Simulation summary

Q: What does HSE06 give for Sr2Cu2O5 [Pbam] (-3% [001] uniaxial strain, lateral dimensions fixed) (remark: doubtful)?
A: The calculated band gap is 0.82 eV.